Task: estimate the rigid-ion Morse (force field) result for NiO [No. 166] (+1.5% biaxial strain in the (0001) plane).
Answer: energy difference ΔE with respect to the unstrained lattice 4.818 meV per atom and average of the two in-plane principal stresses (tension taken as positive) 5.463 GPa

Task: estimate the r²SCAN result for Zn2SnGeO6 [No. 146] (+0.75% biaxial strain in the (0001) plane) (remark: doubtful: it includes the strain energy of another functional's geometry).
Answer: energy difference ΔE with respect to the unstrained lattice 7.159 meV per atom

Q: What does PBE give for β-Ge3N4 (-2% uniaxial strain along [0001])?
A: The energy difference ΔE with respect to the unstrained lattice is 5.995 meV per atom and the uniaxial stress σ (positive in tension) is -7.502 GPa.

Q: What does MACE-MPA-0 (machine-learned potential) give for FePtNi2 [Pmmm] (+0.8% biaxial strain in the (001) plane)?
A: The energy difference ΔE with respect to the unstrained lattice is 1.694 meV per atom and the average of the two in-plane principal stresses (tension taken as positive) is 2.697 GPa.

Q: What does rev-vdW-DF2 give for orthorhombic GeTe (-1% biaxial strain in the (001) plane)?
A: The energy difference ΔE with respect to the unstrained lattice is 1.969 meV per atom and the average of the two in-plane principal stresses (tension taken as positive) is -1.140 GPa.

Q: What does PBE give for Sr2HfZrO6 [No. 87] (-1% biaxial strain in the (001) plane)?
A: The energy difference ΔE with respect to the unstrained lattice is 2.751 meV per atom and the average of the two in-plane principal stresses (tension taken as positive) is -2.920 GPa.

Task: estimate the PET-MAD-S 1.6 (machine-learned potential) result for a sheet of GaSe (+0.8% biaxial strain in its plane).
Answer: energy difference ΔE with respect to the unstrained lattice 1.173 meV per atom and avg. in-plane σ2D (tension > 0) 0.750 N/m

Task: estimate the CHGNet 0.3.0 (machine-learned potential) result for SnS2 [No. 227] (+0.5% biaxial strain in the (001) plane).
Answer: energy difference ΔE with respect to the unstrained lattice 0.106 meV per atom and average of the two in-plane principal stresses (tension taken as positive) 0.146 GPa